With r²SCAN, under hydrostatic pressure, we obtain for Bi$_{3}$RhZrIr$_{3}$O$_{14}$ [R-3m, #166] a bulk modulus under hydrostatic pressure of 213 GPa.